{"formula": "Sc₄SiO₈", "sg": "C2/m, no. 12", "case": "pressure: 1.5 GPa", "xc": "PBEsol", "volume [Å^3/atom]": 11}